Simulation summary

Task: estimate the HSE06+D3 result for TiZr3S4Se4 (space group P3m1) (+1% [1-100] uniaxial strain).
Answer: average strain perpendicular to the loading direction -0.169 %

Task: estimate the DFT-r2SCAN result for Ta2W4Mo (space group R-3m) (+2.4% uniaxial strain along [0001]).
Answer: average strain perpendicular to the loading direction -0.772 %

Q: What does DFT-HSE06 give for M-Nb2O5 (+1% [110] uniaxial strain)?
A: The average strain perpendicular to the loading direction is -0.192 %.

Task: estimate the DFT-r2SCAN result for RhAu8 (space group I4/mmm) (+3% [001] uniaxial strain).
Answer: average strain perpendicular to the loading direction -1.252 %

Task: estimate the DFT-r2SCAN result for Hf2InC MAX phase (space group P63/mmc) (-1% uniaxial strain along [1-100]).
Answer: average strain perpendicular to the loading direction 0.203 %

Q: What does DFT-r2SCAN give for CdIn2SiO6 (space group R3) (+1.5% uniaxial strain along [0001])?
A: The average strain perpendicular to the loading direction is -0.324 %.

Q: What does DFT-PBEsol give for La2Al2Pb3Ge (space group P3m1) (+0.8% [11-20] uniaxial strain)?
A: The average strain perpendicular to the loading direction is -0.321 %.

Task: estimate the DFT-r2SCAN result for Pd6Se (space group R-3m) (+2% [1-100] uniaxial strain).
Answer: average strain perpendicular to the loading direction -0.941 %